First-principles data

monoclinic ZrO2 (P21/c) | r²SCAN+rVV10 | incompressibility: 170 GPa [measured: bulk modulus 210 GPa (ZrO2 type, 7-coordinated)]